DFT results

## Si–Cl bond scission via acid hydrolysis with H3O⁺(aq) in the post-halogen-etch silicon model cluster SiH2(SiH3)–Cl, microsolvated by 3 extra waters, 1 mol/L etchant, associative route
LC-ωPBE-D3(BJ)/SMD//B3LYP-D4 results
remark: this method missed its lab check; the change with temperature is unreliable; probably too high, as the hydronium must stay beside the bond
log10 of the Eyring rate per bond in s⁻¹ (80 °C, 1 mol/L of etchant): 1.1
log10 of the Eyring rate per bond in s⁻¹ (160 °C, 1 mol/L of etchant): 1.4

## reduced-density amorphous InGaZnO4 (ρ = 4.75 g cm⁻³), O atom (bonded to 1 In, 1 Ga and 1 Zn; 3.91 Å from the defect) at an O vacancy holding one H (charge -1; as H on metal; the missing O was bonded to 1 In, 2 Ga and 1 Zn; nearest metals Ga at 1.9 Å, Ga at 2.2 Å, In at 2.3 Å, Ga at 2.9 Å and Zn at 3.0 Å)
HSE06 on r2SCAN geometries results
remark: such values missed their lab check; a learned potential made the glass; metals trap two of the electrons, and in HSE06 such forms are almost never as stable as charge +1
quadrupole coupling C_Q of ¹⁷O: 6.48 MHz

## substitutional Si at the C site near the interface between SiO2 and the polar faces of 4H-SiC, depth 5.8 Å in 4H-SiC from interface 2, C-face (000-1) 4H-SiC/SiO2, 4-fold Si-coordinated site
HSE06 results
remark: one site in one model; one charge is only metastable; this method missed its lab check
transition level above valence band of 4H-SiC (+2/+1): -0.24 eV
transition level below conduction band of 4H-SiC (+2/+1): 3.38 eV
transition level above valence band of amorphous SiO2 (+2/+1): 2.20 eV
transition level below conduction band of amorphous SiO2 (+2/+1): 5.27 eV

## Ge (germanium), nitrogen on a lattice site (N_Ge)
r2SCAN results
remark: this charge state isn't settled
distance from the N atom to its nearest neighbour, Ge (charge -1): 2.11 Å
displacement of the N atom from the lattice site (charge -1): 0.02 Å

## second transition state of Al-Sb bond breaking during aqueous etching of AlSb with HCl (modeled by the Al(OH)2(H2O)-SbH2 cluster), 3 further explicit waters, etchant at 1 mol/L, its parts already together, a path on which the metal first binds the new group; at this point: Al-Sb breaks
B3LYP-D4/C-PCM results
Al-Sb distance (bond to the leaving group): 3.653 Å
magnitude of the imaginary frequency: 84 cm-1

## one Fe atom on free-standing monolayer 1T-PtS2 with two S vacancies, one in each face and as close as they can be, at the transition state for passing through
r2SCAN+rVV10 results
deformation energy of the sheet: 2.90 eV

## 5-layer stack of MoS2 in AbA CaC AcA CaC AcA stacking, stacking listed bottom to top, anions in uppercase
LDA results
remark: not checked against measurements
valence band maximum relative to the vacuum above: -5.438 eV
conduction band minimum relative to the vacuum above: -4.634 eV

## initially bare Si(100), with buckled dimers (p(2×2)), after adsorbing 6.8 Cl per nm², removal of one surface atom as SiCl4(g), 1.18 nm² cell
rev-vdW-DF2//r2SCAN+rVV10 results
remark: not checked against measurements; an upper bound
removal energy (at the easiest site found, with any ligands taken from the surface): 5.40 eV

## tetragonal Ta4N5 [I4/m, tetragonal], at the r2SCAN equilibrium geometry
r2SCAN+SOC results
ballistic conductance per area (across the (001) plane): 0.749 ×10¹⁵ S/m²
ballistic conductance per area (across the (100) plane): 0.242 ×10¹⁵ S/m²
ballistic conductance per area (across the (110) plane): 0.250 ×10¹⁵ S/m²
ballistic conductance per area (across the (101) plane): 0.680 ×10¹⁵ S/m²
ballistic conductance per area (across the (111) plane): 0.629 ×10¹⁵ S/m²

## one W atom on a free-standing octahedral (1T) PtSe2 monolayer missing one Se atom from its upper face, deposited from above, final relaxed position
r2SCAN+rVV10 results
remark: this method missed its lab check
height above the sheet's mid-plane: 1.14 Å

## AlBr2Cl adsorbed on Al/Sc-terminated Al3Sc(111)
detailed balance with unit sticking on RPBE//rev-vdW-DF2 results
remark: the same calculation in rev-vdW-DF2 missed its lab check on binding energies
log10 of the desorption rate constant in s⁻¹ (200 °C): 6.2
log10 of the desorption rate constant in s⁻¹ (300 °C): 7.9
log10 of the desorption rate constant in s⁻¹ (400 °C): 9.1

## dissociation of adsorbed Mo(cyclo[C(CHCH3)CHCHCHCHCH]) into Mo* and cyclo[C(CHCH3)CHCHCHCHCH]* on Mo(321)
RPBE//rev-vdW-DF2 results
remark: this method puts whole depositions too far uphill
reaction energy (each species adsorbed separately): 0.05 eV

## amorphous multicomponent oxide with In, Ga and Zn cations in a mole ratio of 2:1:1, Zn atom (bonded to 3 O; to 4 O without the defect; 2.58 Å from the defect) at an O vacancy holding two H (charge +2; as one H on metal and a hydroxyl; the missing O was bonded to 2 In and 2 Zn; nearest metals Zn at 1.9 Å, In at 2.2 Å, In at 2.2 Å, Zn at 2.6 Å and Zn at 3.5 Å)
r2SCAN results
remark: such values missed their lab check; a learned potential made the glass
quadrupole coupling C_Q of ⁶⁷Zn: 57.8 MHz
field-gradient asymmetry η: 0.06

## Ga2O3 with an amorphous structure, Ga atom (bonded to 5 O; 2.05 Å from the defect) at an O vacancy (charge 0; the missing O was bonded to 3 Ga; nearest metals Ga at 1.5 Å, Ga at 1.7 Å, Ga at 2.0 Å, Ga at 2.8 Å and Ga at 3.1 Å)
r2SCAN results
remark: such values missed their lab check; a learned potential made the glass
quadrupole coupling C_Q of ⁷¹Ga: 6.7 MHz
field-gradient asymmetry η: 0.60

## orthorhombic RhSi (rhodium silicide) [Pnma, orthorhombic], interstitial nitrogen (N_i)
RPBE + defect scattering theory results
remark: not checked against measurements; only the initial slope, as a whole at.% may add far less
residual resistivity in the dilute limit (averaged over directions): 312 μΩ cm per at.%

## nitrogen substituting for oxygen in amorphous indium gallium zinc oxide (In:Ga:Zn = 3:1:2), parent site O, CN = 4: Ga 1.95 Å, In 2.08 Å, In 2.19 Å, In 2.27 Å, Fermi level: CBM, references: ½N2, ½O2
HSE06 (relaxed in HSE06) results
remark: a learned potential made the glass; not checked against measurements, and a related check on crystals missed; one site in one model
formation energy (charge +1): 4.75 eV
formation energy (charge 0): 4.59 eV
formation energy (charge -1): 3.51 eV

## (331)/(5 5 11) asymmetric tilt interface between two fcc Ir grains in the Σ3 misorientation about [1-10]
LAK + Landauer transport results
remark: the same calculation in r2SCAN missed its lab check
specific resistance: 0.265 fΩ m²
mean electron reflection probability (incident from the (331) grain): 33.8 %
mean electron reflection probability (incident from the (5 5 11) grain): 34.6 %
Landauer conductance per area: 1.290 ×10¹⁵ S/m²

## amorphous Si2N2O, reaction Si-O + H2 → Si-H + H-O of one molecule with one Si-O bond, at one 1.64 Å bond picked as typical, with the attacked Si bonded to 1 O and 3 N, and the leaving O to 2 Si at an angle of 157° to the bond
rev-vdW-DF2 on r2SCAN+rVV10 geometries results
remark: barely checked against measurements; a learned potential made the glass; probably about 0.2 eV too low, to judge by coupled cluster on molecules
transition-state energy (relative to the free gas and the empty glass): 2.86 eV
activation barrier (from the molecule's lowest state beside the bond): 2.76 eV

## amorphous multicomponent oxide with In, Ga and Zn cations in a mole ratio of 3:1:1, O atom (bonded to 2 In and 1 Ga; 3.08 Å from the defect) at an O vacancy holding two H (charge +2; as one H on metal and a hydroxyl; the missing O was bonded to 2 In and 2 Zn; nearest metals In at 2.0 Å, Zn at 2.2 Å, In at 2.4 Å, Zn at 2.7 Å and Zn at 3.1 Å)
r2SCAN results
remark: such values missed their lab check; a learned potential made the glass
quadrupole coupling C_Q of ¹⁷O: 4.56 MHz
field-gradient asymmetry η: 0.23

## half-Heusler MgNiBi [F-43m]
r2SCAN+SOC results
remark: not checked against measurements
product ρλ of resistivity and mean free path (constant mean free path): 12.7 ×10⁻¹⁶ Ω m²

## Mo_Se substitution with a neighbouring V_Se on the far side of free-standing 1L 2H-MoSe2
HSE06 results
most stable charge with Fermi level in mid gap: 0.00 e
highest stable charge: 1 e
lowest stable charge: -1 e

## *CH3NC(CH2)NCH3 → *CH3NC(CH2)NCH2 + *H on NiSi2(111) (Si-terminated)
r2SCAN+rVV10//rev-vdW-DF2 results
remark: not checked against measurements
reaction energy (each species adsorbed separately): 0.18 eV

## surface reaction Ta(CH3)Cl(a) → Ta(CH3)(a) + Cl(a) on the N termination of ε-TaN(10-11)
RPBE//rev-vdW-DF2 results
remark: this method puts whole depositions too far uphill
reaction energy (each species adsorbed separately): 0.11 eV

## aqueous [CrF3(OH)(H2O)2]⁻, octahedral, quartet
ωB97M-V/SMD//B3LYP-D4 with 12 explicit outer waters results
total intrinsic atomic orbital charge on the outer waters: -0.22 e

## an isolated pair of neutral Al and S atoms, lowest electronic state found, relative to the separate atoms
scalar-relativistic Hartree-Fock results
remark: not checked against measurements
interaction energy (0.4 Å apart): 1025.3 eV
interaction energy (0.45 Å apart): 776.8 eV
interaction energy (0.5 Å apart): 572.3 eV
interaction energy (0.6 Å apart): 323.9 eV
interaction energy (0.7 Å apart): 196.0 eV
interaction energy (0.8 Å apart): 125.8 eV

## cyclo[C(CHC)CH(O)CHCCHCH]* + O* → cyclo[C(CHC)CH(O)CHCCCH]* + OH* on Ru(10-11)
rev-vdW-DF2 results
remark: this method missed its lab check
activation barrier from the separately adsorbed reactants: 1.95 eV

## NH adsorbate on IrSi(011) with Si termination, indexed with axes b < a < c
rev-vdW-DF2 results
net Bader charge on the adsorbate: -1.05 e
work function change on adsorption (one adsorbate per 1.57 nm²): 0.08 eV
highest harmonic wavenumber of the adsorbate: 3339 cm-1

## the gas-phase dissociative electron attachment e⁻ + GeH2(NH2)2 → GeH2(NH2) + NH2⁻
r2SCAN-D4//ωB97X-D3(BJ) results
remark: not checked against measurements
thermochemical threshold energy at 0 K: 2.79 eV

## freestanding ZrO2 membrane with (001) faces and 6 cation layers, derived from the polar oIII polymorph (Pca2_1), polar axis along c, uptake of 2 HF per face per 27 Å² cell, face polarity as cut
r2SCAN+rVV10 results
remark: not checked against measurements; the film left that phase as it relaxed, and what it became depends on the search; sensitive to the arrangement of H
vacuum level at the polarization's positive face minus that at its negative face: -0.01 eV

## anatase (titanium dioxide), antimony atom occupying a titanium lattice site (Sb_Ti), lowest-energy structure taken separately for each charge
r2SCAN results
remark: not checked against measurements
relaxation volume (charge +1, Fermi level at the valence band top): 5.9 Å³
relaxation volume (charge +1, Fermi level at the conduction band bottom): 5.3 Å³
slope of the formation energy with tensile biaxial strain in the (001) plane (charge +1, Fermi level at the valence band top): -22 meV/%
slope of the formation energy with tensile strain under uniaxial stress along [100] (charge +1, Fermi level at the valence band top): -9 meV/%

## adsorbate-free Cu(111) surface, ordered monolayer of the thiol C18H38S (R-SH → RS* + ½ H2, R = octadecyl), surface density 4.55 molecules per nm², 1 in each cell
rev-vdW-DF2 results
remark: not checked against measurements; without the metal adatoms that real thiolates bind
reaction energy per molecule (from the uncoated surface and the gas, negative if favourable): -2.57 eV
reaction energy per area (from the uncoated surface and the gas, negative if favourable): -11.7 eV/nm²

## bixbyite indium oxide, iron atom occupying an indium lattice site (Fe_In), S6-symmetric In site, charge +2, 3 unpaired electrons
HSE06 results
distance from Fe to O (the 6 nearest O): 1.92 Å
stretching force constant between Fe and O (the 6 nearest O): 3.2 eV/Å²